First-principles data

We ran optB88-vdW on TiTa2NbO8 (space group Cmmm) (remark: doubtful: it includes the strain energy of another functional's geometry) and found that its ΔEf is -3.16 eV atom⁻¹.
We ran PBE on ordered KI0.5Br0.5 (space group P4/mmm) and found that its ΔEf is -1.65 eV atom⁻¹.
We ran r2SCAN on LaGa6 (space group Pm-3m) and found that its ΔEf is 0.19 eV atom⁻¹.
We ran PBEsol on Heusler AlTaRu2 (space group Fm-3m) and found that its ΔEf is -0.71 eV atom⁻¹.
When ordered Hf0.6Ti0.4N (space group Immm) is calculated with PBE, the ΔEf is -1.71 eV atom⁻¹.
When a freestanding sheet of BiSbSTe2 is calculated with PBEsol, the ΔEf is -0.21 eV atom⁻¹.
When Sc5AlN6 (space group C2/m) is calculated with vdW-DF (remark: doubtful: it includes the strain energy of another functional's geometry), the ΔEf is -2.03 eV atom⁻¹.
When WSnSeTe3 (space group P3m1) is calculated with PBE+D3(BJ), the ΔEf is -0.08 eV atom⁻¹.
When MnMg4S5 (space group P3m1) is calculated with PBEsol (remark: doubtful: it includes the strain energy of another functional's geometry), the ΔEf is -1.21 eV atom⁻¹.
When CoPtPdRu (space group Pmmm) is calculated with PBE, the ΔEf is 0.15 eV atom⁻¹.
When CdHg2Zn5Te8 (space group Pm) is calculated with LDA, the ΔEf is -0.30 eV atom⁻¹.
We ran PBE on DyCo3Ga2 (space group P6/mmm) and found that its ΔEf is -0.37 eV atom⁻¹.
We ran PBEsol on TiSi (space group Cmmm) (initial space group Amm2) and found that its ΔEf is -0.62 eV atom⁻¹. In experiments on TiSi (orthorhombic, Pnma), the formation enthalpy is -39.2 kcal/mol.
We ran PBE on DyFe4Bi12 (space group Immm) and found that its ΔEf is 0.10 eV atom⁻¹.
When HfNbN2 (space group P3m1) is calculated with MACE-MPA-0 (machine-learned potential) (remark: doubtful: it relaxed to a cell whose proportions differ from the given one's by over 8%), the ΔEf is -1.13 eV atom⁻¹.
When ordered Al0.2Sc0.8N (space group R-3m) is calculated with PET-OMat-S (machine-learned potential), the ΔEf is -1.79 eV atom⁻¹.
We ran SevenNet-l3i5 (machine-learned potential) on HfZrCN (space group P2/m) (P2/m order with 25% unlike pairs) and found that its ΔEf is -1.40 eV atom⁻¹.
When RuPdAl2 (space group P4/mmm) is calculated with LDA, the ΔEf is -0.87 eV atom⁻¹.
When ZnInGaO4 (space group R3m) is calculated with PBE, the ΔEf is -1.62 eV atom⁻¹.
We ran r2SCAN on AgCd2GaS4 (space group Pmn21) and found that its ΔEf is -0.72 eV atom⁻¹.
We ran LDA on W2MoO9 (space group P4/mmm) and found that its ΔEf is -2.49 eV atom⁻¹.
We ran r2SCAN on cubic SrRuO3 (space group Pm-3m) (remark: doubtful: it includes the strain energy of another functional's geometry) and found that its ΔEf is -2.06 eV atom⁻¹.
When BaB2C6 (space group Amm2) is calculated with PET-OMat-S (machine-learned potential), the ΔEf is -0.22 eV atom⁻¹.
When Li3Ag2 (space group P4/mmm) is calculated with PET-OMat-S (machine-learned potential), the ΔEf is -0.19 eV atom⁻¹.
When In4Te (space group P-42_1c) is calculated with PET-OMat-S (machine-learned potential), the ΔEf is -0.05 eV atom⁻¹.
When WSiC2 (space group P3m1) is calculated with RPBE (remark: doubtful: it includes the strain energy of another functional's geometry), the ΔEf is 0.23 eV atom⁻¹.
We ran r²SCAN+D3(BJ)-ATM on In6PAs5 (space group P3m1) and found that its ΔEf is -0.37 eV atom⁻¹.
We ran rSCAN on ordered Sc0.25In0.25Al0.5N (space group P3m1) and found that its ΔEf is -1.24 eV atom⁻¹.
We ran LDA on Zn2PCl (space group P-6m2) and found that its ΔEf is -0.34 eV atom⁻¹.
When W4S5Te3 (space group P3m1) is calculated with PBE+D3(BJ), the ΔEf is -0.55 eV atom⁻¹.
We ran r2SCAN on HfTi2NbO8 (space group Imm2) and found that its ΔEf is -3.35 eV atom⁻¹.
When ordered Mg0.5Zn0.5O (space group R-3m) is calculated with PBE, the ΔEf is -1.98 eV atom⁻¹.